Calculated properties

isolated H⁰–Ni⁰ atom pair, head-on impact, CM-frame energies, lowest electronic state obtained by scalar-relativistic ωB97M-V (remark: not checked against measurements) => distance of closest approach (at 1000 eV) 0.1566 Å, distance of closest approach (at 3000 eV) 0.0781 Å
an isolated pair of neutral Be and Lu atoms, lowest electronic state found, head-on collision, by centre-of-mass energy by scalar-relativistic CCSD(T) (remark: not checked against measurements; less sure, as one determinant describes the pair poorly) => distance of closest approach (at 3 eV) 1.761 Å, distance of closest approach (at 10 eV) 1.362 Å
single gas-phase pair of neutral Cu atoms, head-on impact, CM-frame energies, lowest electronic state obtained by scalar-relativistic ωB97M-V (remark: not checked against measurements) => distance of closest approach (at 1000 eV) 0.537 Å, distance of closest approach (at 3000 eV) 0.3832 Å
an isolated pair of neutral H and Ba atoms, lowest electronic state found, head-on collision, by centre-of-mass energy by scalar-relativistic Hartree-Fock (remark: not checked against measurements) => distance of closest approach (at 1 eV) 1.555 Å, distance of closest approach (at 3 eV) 1.400 Å, distance of closest approach (at 10 eV) 1.131 Å, distance of closest approach (at 30 eV) 0.862 Å, distance of closest approach (at 100 eV) 0.590 Å, distance of closest approach (at 300 eV) 0.3763 Å
an isolated pair of neutral Mn and Xe atoms, lowest electronic state found, head-on collision, by centre-of-mass energy by scalar-relativistic PBE0 (remark: not checked against measurements) => distance of closest approach (at 1 eV) 2.580 Å, distance of closest approach (at 3 eV) 2.135 Å, distance of closest approach (at 10 eV) 1.758 Å, distance of closest approach (at 30 eV) 1.444 Å, distance of closest approach (at 100 eV) 1.129 Å, distance of closest approach (at 300 eV) 0.872 Å
an isolated pair of neutral Br and Xe atoms, lowest electronic state found, head-on collision, by centre-of-mass energy by scalar-relativistic CCSD(T) (remark: not checked against measurements) => distance of closest approach (at 1 eV) 2.512 Å, distance of closest approach (at 3 eV) 2.235 Å, distance of closest approach (at 10 eV) 1.900 Å, distance of closest approach (at 30 eV) 1.575 Å, distance of closest approach (at 100 eV) 1.238 Å, distance of closest approach (at 300 eV) 0.947 Å
isolated H⁰–Cs⁰ atom pair, head-on impact, CM-frame energies, lowest electronic state obtained by scalar-relativistic r2SCAN (remark: not checked against measurements) => distance of closest approach (at 1 eV) 1.577 Å, distance of closest approach (at 3 eV) 1.414 Å, distance of closest approach (at 10 eV) 1.135 Å, distance of closest approach (at 30 eV) 0.855 Å, distance of closest approach (at 100 eV) 0.580 Å, distance of closest approach (at 300 eV) 0.3728 Å
an isolated pair of neutral Co and Ni atoms, lowest electronic state found, head-on collision, by centre-of-mass energy by scalar-relativistic ωB97M-V (remark: not checked against measurements) => distance of closest approach (at 1 eV) 1.715 Å, distance of closest approach (at 3 eV) 1.588 Å, distance of closest approach (at 10 eV) 1.379 Å, distance of closest approach (at 30 eV) 1.167 Å, distance of closest approach (at 100 eV) 0.935 Å, distance of closest approach (at 300 eV) 0.722 Å
isolated Ge⁰–Tc⁰ atom pair, head-on impact, CM-frame energies, lowest electronic state obtained by scalar-relativistic PBE0 (remark: not checked against measurements) => distance of closest approach (at 1 eV) 1.763 Å, distance of closest approach (at 3 eV) 1.695 Å, distance of closest approach (at 10 eV) 1.552 Å, distance of closest approach (at 30 eV) 1.353 Å, distance of closest approach (at 100 eV) 1.091 Å, distance of closest approach (at 300 eV) 0.848 Å
isolated S⁰–Ni⁰ atom pair, head-on impact, CM-frame energies, lowest electronic state obtained by scalar-relativistic PBE0 (remark: not checked against measurements) => distance of closest approach (at 1000 eV) 0.4739 Å, distance of closest approach (at 3000 eV) 0.3185 Å
isolated Tc⁰–W⁰ atom pair, head-on impact, CM-frame energies, lowest electronic state obtained by scalar-relativistic r2SCAN (remark: not checked against measurements; r2SCAN's free Tc atom has a configuration that isn't the lowest in CCSD(T); lacks spin-orbit coupling, which matters here) => distance of closest approach (at 1 eV) 1.651 Å, distance of closest approach (at 3 eV) 1.605 Å, distance of closest approach (at 10 eV) 1.502 Å, distance of closest approach (at 30 eV) 1.354 Å, distance of closest approach (at 100 eV) 1.145 Å
isolated C⁰–Si⁰ atom pair, head-on impact, CM-frame energies, lowest electronic state obtained by scalar-relativistic PBE0 (remark: not checked against measurements) => distance of closest approach (at 1000 eV) 0.2885 Å, distance of closest approach (at 3000 eV) 0.1603 Å
isolated B⁰–N⁰ atom pair, head-on impact, CM-frame energies, lowest electronic state obtained by scalar-relativistic r2SCAN (remark: not checked against measurements) => distance of closest approach (at 1 eV) 0.973 Å, distance of closest approach (at 3 eV) 0.938 Å, distance of closest approach (at 10 eV) 0.853 Å, distance of closest approach (at 30 eV) 0.723 Å, distance of closest approach (at 100 eV) 0.520 Å, distance of closest approach (at 300 eV) 0.3308 Å
an isolated pair of neutral La and Hf atoms, lowest electronic state found, head-on collision, by centre-of-mass energy by scalar-relativistic Hartree-Fock (remark: not checked against measurements) => distance of closest approach (at 1000 eV) 0.752 Å, distance of closest approach (at 3000 eV) 0.555 Å
an isolated pair of neutral Cu and Ag atoms, lowest electronic state found, head-on collision, by centre-of-mass energy by scalar-relativistic LDA (remark: not checked against measurements) => distance of closest approach (at 1 eV) 1.770 Å, distance of closest approach (at 3 eV) 1.689 Å, distance of closest approach (at 10 eV) 1.530 Å, distance of closest approach (at 30 eV) 1.328 Å, distance of closest approach (at 100 eV) 1.076 Å, distance of closest approach (at 300 eV) 0.839 Å
an isolated pair of neutral Co and I atoms, lowest electronic state found, head-on collision, by centre-of-mass energy by scalar-relativistic LDA (remark: not checked against measurements) => distance of closest approach (at 1 eV) 1.748 Å, distance of closest approach (at 3 eV) 1.682 Å, distance of closest approach (at 10 eV) 1.537 Å, distance of closest approach (at 30 eV) 1.342 Å, distance of closest approach (at 100 eV) 1.087 Å, distance of closest approach (at 300 eV) 0.862 Å
isolated Ca⁰–Os⁰ atom pair, head-on impact, CM-frame energies, lowest electronic state obtained by scalar-relativistic ωB97M-V (remark: not checked against measurements) => distance of closest approach (at 300 eV) 0.844 Å, distance of closest approach (at 1000 eV) 0.619 Å, distance of closest approach (at 3000 eV) 0.4396 Å
isolated Ti⁰–Se⁰ atom pair, head-on impact, CM-frame energies, lowest electronic state obtained by scalar-relativistic Hartree-Fock (remark: not checked against measurements) => distance of closest approach (at 1000 eV) 0.541 Å, distance of closest approach (at 3000 eV) 0.3777 Å
isolated Mn⁰–Ru⁰ atom pair, head-on impact, CM-frame energies, lowest electronic state obtained by scalar-relativistic PBE0 (remark: not checked against measurements) => distance of closest approach (at 1 eV) 1.752 Å, distance of closest approach (at 3 eV) 1.599 Å, distance of closest approach (at 10 eV) 1.406 Å, distance of closest approach (at 30 eV) 1.223 Å, distance of closest approach (at 100 eV) 1.002 Å, distance of closest approach (at 300 eV) 0.798 Å
an isolated pair of neutral Ga and Sn atoms, lowest electronic state found, head-on collision, by centre-of-mass energy by scalar-relativistic Hartree-Fock (remark: not checked against measurements) => distance of closest approach (at 1 eV) 2.081 Å, distance of closest approach (at 3 eV) 1.937 Å, distance of closest approach (at 10 eV) 1.679 Å, distance of closest approach (at 30 eV) 1.401 Å, distance of closest approach (at 100 eV) 1.121 Å, distance of closest approach (at 300 eV) 0.889 Å
isolated Xe⁰–Ir⁰ atom pair, head-on impact, CM-frame energies, lowest electronic state obtained by scalar-relativistic Hartree-Fock (remark: not checked against measurements) => distance of closest approach (at 300 eV) 1.032 Å, distance of closest approach (at 1000 eV) 0.770 Å, distance of closest approach (at 3000 eV) 0.566 Å
an isolated pair of neutral Na and Fe atoms, lowest electronic state found, head-on collision, by centre-of-mass energy by scalar-relativistic LDA (remark: not checked against measurements) => distance of closest approach (at 1 eV) 1.758 Å, distance of closest approach (at 3 eV) 1.588 Å, distance of closest approach (at 10 eV) 1.339 Å, distance of closest approach (at 30 eV) 1.102 Å, distance of closest approach (at 100 eV) 0.846 Å, distance of closest approach (at 300 eV) 0.611 Å
isolated Cu⁰–Ba⁰ atom pair, head-on impact, CM-frame energies, lowest electronic state obtained by scalar-relativistic ωB97M-V (remark: not checked against measurements) => distance of closest approach (at 1 eV) 2.078 Å, distance of closest approach (at 3 eV) 1.900 Å, distance of closest approach (at 10 eV) 1.633 Å, distance of closest approach (at 30 eV) 1.377 Å, distance of closest approach (at 100 eV) 1.101 Å, distance of closest approach (at 300 eV) 0.874 Å
an isolated pair of neutral C and Al atoms, lowest electronic state found, head-on collision, by centre-of-mass energy by scalar-relativistic CCSD(T) (remark: not checked against measurements) => distance of closest approach (at 1000 eV) 0.2806 Å, distance of closest approach (at 3000 eV) 0.1538 Å
an isolated pair of neutral B and Na atoms, lowest electronic state found, head-on collision, by centre-of-mass energy by scalar-relativistic LDA (remark: not checked against measurements) => distance of closest approach (at 1000 eV) 0.2338 Å, distance of closest approach (at 3000 eV) 0.1267 Å
isolated F⁰–Pt⁰ atom pair, head-on impact, CM-frame energies, lowest electronic state obtained by scalar-relativistic r2SCAN (remark: not checked against measurements) => distance of closest approach (at 1000 eV) 0.507 Å, distance of closest approach (at 3000 eV) 0.3453 Å
isolated Se⁰–Nb⁰ atom pair, head-on impact, CM-frame energies, lowest electronic state obtained by scalar-relativistic PBE0 (remark: not checked against measurements) => distance of closest approach (at 1000 eV) 0.624 Å, distance of closest approach (at 3000 eV) 0.4478 Å
isolated Sr⁰–Nb⁰ atom pair, head-on impact, CM-frame energies, lowest electronic state obtained by scalar-relativistic Hartree-Fock (remark: not checked against measurements) => distance of closest approach (at 1000 eV) 0.649 Å, distance of closest approach (at 3000 eV) 0.4644 Å
isolated He⁰–Fe⁰ atom pair, head-on impact, CM-frame energies, lowest electronic state obtained by scalar-relativistic Hartree-Fock (remark: not checked against measurements) => distance of closest approach (at 1000 eV) 0.2194 Å, distance of closest approach (at 3000 eV) 0.1179 Å
isolated Kr⁰–Rb⁰ atom pair, head-on impact, CM-frame energies, lowest electronic state obtained by scalar-relativistic r2SCAN (remark: not checked against measurements) => distance of closest approach (at 1000 eV) 0.627 Å, distance of closest approach (at 3000 eV) 0.4428 Å
isolated Mn⁰–Os⁰ atom pair, head-on impact, CM-frame energies, lowest electronic state obtained by scalar-relativistic Hartree-Fock (remark: not checked against measurements) => distance of closest approach (at 300 eV) 0.851 Å, distance of closest approach (at 1000 eV) 0.641 Å, distance of closest approach (at 3000 eV) 0.4632 Å
an isolated pair of neutral Ir and Pt atoms, lowest electronic state found, head-on collision, by centre-of-mass energy by scalar-relativistic MP2 (remark: not checked against measurements; lacks spin-orbit coupling, which matters here) => distance of closest approach (at 30 eV) 1.468 Å, distance of closest approach (at 100 eV) 1.236 Å, distance of closest approach (at 300 eV) 1.012 Å